Computed values

crystal & method & remark & result \\
\hline
Pm-3m NdB6(111) on P-6m2 WC(11-20) & r2SCAN+rVV10 & - & work of separation 3.38 J/m²; shortest distance across 1.65 Å; contact potential -0.635 eV \\
P-421c Pd4Se(100) on I-4 ZnAl2Se4(100) & r2SCAN+rVV10 & this method failed a lab check: work of separation & work of separation 1.58 J/m² \\